* [TaO(C$_2$H$_4$NO$_2$)(OH)$_4$]²⁻ anion in water, distorted octahedral, singlet, ligand bound by 1 amine N; ligand, in any protonation state: glycinate: ωB97M-V/SMD//B3LYP-D4 with no outer waters WBI(Ta–N_amine) 0.22, Wiberg index of the tantalum–oxo bond 1.57, smallest Wiberg bond order among the Ta–OH bonds 0.61, max. WBI(Ta–OH) 0.79
* interstitial Ti in amorphous Al$_2$O$_3$, E$_F$ − E$_{VBM}$ = E$_g$/2: HSE06 on r2SCAN geometries (remark: not checked against measurements; a learned potential made the glass) preferred charge state 3 e
* hexagonal BN, Si-vacancy pair (Si$_{B}$–V$_{N}$), at the measured lattice, charge -1, spin 1/2, about C2 symmetry, nucleus: B with 3 N at 1.43 to 1.47 Å, 3.02 Å from the atom with the most spin, mean of 2 alike: PBEsol on HSE06 geometries isotropic hyperfine parameter a for ¹¹B 3.12 MHz, A$_{dip}$(¹¹B) (A∥ = A$_{iso}$ + 2A_dip) 0.60 MHz, nuclear quadrupole coupling constant of ¹¹B 3.32 MHz, site spin magnetisation (Voronoi-cell integration) 0.005 electrons
* single tin adatom at an A-type step, with its square microfacet, on Ru(0001): r2SCAN+rVV10 (remark: this method missed its lab check on metal adatoms; the slab's magnetism may be an artefact) adatom adsorption energy at the lower step edge, referenced to the isolated atom (negative if bound) -5.795 eV
* clean Si(111) 2×2, adatom/rest-atom reconstructed, O atom (in CO; bonded to C) of reacted CO (inserted into a surface Si-Si bond), adsorbed at a surface density of 0.65 × 10¹⁴ per cm²: HSE06 ΔSCF on r2SCAN+rVV10 geometries (remark: not checked against measurements; the real surface's full reconstruction is left out; other products may be lower; less sure, as electrons probably drifted into a level that the hole pulls down) O 1s core-level shift (CLS) from the line of O bound to C in gas-phase CO -6.74 eV
* VN (P-6m2), Zn migration by the vacancy mechanism, on N's site, paired with a vacancy of N: DFT (r2SCAN) (remark: not checked against measurements; an upper bound; a structure wasn't relaxed in its final electronic state; activation energies built on it missed their lab check) E$_m$ in the (001) plane 3.00 eV, upper limit on the migration energy for diffusion in all three dimensions 4.18 eV, highest saddle-point energy for solute jumps, relative to the most stable solute–vacancy pair 0.27 eV
* adsorbed CH$_3$C(CH$_2$)NCH$_2$ on Ni–Si-terminated NiSi(010) (lattice constants ordered b < a < c): RPBE//rev-vdW-DF2 (remark: the same calculation in rev-vdW-DF2 missed its lab check) adsorption energy, with more negative values meaning stronger binding -2.14 eV, formation energy relative to CH$_4$(g), NH$_3$(g) and H$_2$(g) 3.86 eV
* the aqueous cleavage of the Si-N bond of Si(NH2)(OH)2-NHSiH3 (a cluster model of silicon nitride) by OH⁻ with N(CH3)4⁺, 3 further explicit waters, etchant at 1 mol/L, its parts already together, associative path: LC-ωPBE-D3(BJ)/SMD//B3LYP-D4 (remark: this method missed its lab check) relative Gibbs energy of the post-reaction complex (25 °C, separated reactants as zero) -32.0 kJ/mol
* a-InGaZnO (In:Ga:Zn = 4:1:1), In atom (bonded to 6 O; 2.59 Å from the defect) at interstitial H (charge -1; as a hydroxyl; nearest metals In at 2.6 Å, In at 2.6 Å, In at 2.7 Å, Ga at 3.1 Å and In at 3.1 Å): LAK on r2SCAN geometries (remark: such values missed their lab check, which had only other elements; a learned potential made the glass; metals trap two of the electrons, and in HSE06 such forms are almost never as stable as charge +1; includes a lasting rearrangement of the glass) nuclear quadrupole interaction constant C_Q(¹¹⁵In) -207 MHz
* a free-standing (101) film of 6 cation layers cut from polar orthorhombic (Pca21) ZrO2, polar axis c, 1×2 cell, with 1 × (O²⁻ added on the positive face and O²⁻ taken off on the negative face) per 74 Å² cell: HSE06 on r2SCAN+rVV10 geometries (remark: not checked against measurements) vacuum level difference between the polar faces (positive minus negative) 0.28 eV
* a-Zn$_2$SiO$_4$, reaction Si-O + NH3 → Si-NH2 + H-O of one molecule with one Si-O bond, for cleavage of one 1.65 Å bond chosen for its low final-state energy, with attack on Si bound to 4 O and the leaving O bridging 1 Si and 2 Zn at 119° and 123° to the cleaved bond: r2SCAN on r2SCAN+rVV10 geometries (remark: not checked against measurements; a learned potential made the glass; other bonds change too; the search is unsure in glasses with a metal) energy of the pre-reaction complex relative to the gas-phase molecule and the bare glass 1.59 eV
* amorphous Ga$_2$O$_3$, O atom (bonded to 3 Ga; 2.64 Å from the defect) at interstitial H (charge +1; as a hydroxyl; nearest metals Ga at 2.3 Å, Ga at 2.3 Å, Ga at 2.5 Å, Ga at 2.5 Å and Ga at 3.1 Å): LAK on r2SCAN geometries (remark: such values missed their lab check; a learned potential made the glass) ¹⁷O C_Q 5.51 MHz
* ZrO$_2$ (polar orthorhombic, No. 29) doped with V on 3.12% of cation sites and N on 1.56% of anion sites, stress-free, Zr$_{31}$VO$_{63}$N SQS supercell, one configuration: r2SCAN+rVV10 mass density 5.979 g/cm^3, effective polar phonon frequency ω$_{eff}$ 303 cm-1
* aqueous-phase HF$_2$⁻ attack cleaving the B–O linkage of a B(OH)$_2$-OSi(OH)$_3$ cluster representing borosilicate glass, 2 additional explicit water molecules, 1 M etchant, associative mechanism: DLPNO-CCSD(T)/CBS//B3LYP-D4 plus ωB97M-V/SMD solvation (remark: this method missed its lab check) overall free-energy barrier ΔG‡ (25 °C, largest climb from the reactants or any earlier minimum) 55.3 kJ/mol, log₁₀(k$_{TST}$/s⁻¹) per bond (25 °C, [etchant] = 1 M) 3.1
* SiH$_3$CH$_3$* → CH$_3$* + SiH$_3$* step on a mixed Ru/Si-terminated CsCl-type RuSi(110) slab carrying 14.4 extra Si atoms per nm², cell cross-section 0.97 nm^2: rev-vdW-DF2 (remark: not checked against measurements; the surface itself rearranges; the layer rearranges into a higher form than its reference, and a lower one may exist) Δ$_r$E for separately adsorbed species -0.45 eV
* 4H-SiC (P6$_3$mc), P-Sc pair (P$_{C}$–Sc$_{Si}$), 4H polytype, charge +1, spin 1/2, on the quasi-cubic site of C and the quasi-cubic site of Si, about Cs symmetry, nucleus: Si with 4 C at 1.87 to 1.89 Å, 4.48 Å from the atom with the most spin, mean of 2 alike: r2SCAN on HSE06 geometries site spin magnetisation (Voronoi-cell integration) 0.011 electrons